First-principles data

N_O near the a-SiO$_2$/a-InGaZnO$_4$ interface, 6.3 Å into the amorphous InGaZnO4 from interface 2 by TASK (remark: one site in one model; includes a wider rearrangement of the stack; an unsure charge correction; the same calculation in HSE06 missed its lab check) -> thermodynamic charge-state transition energy (+3/+2) measured from the valence band top of amorphous InGaZnO$_4$ 1.22 eV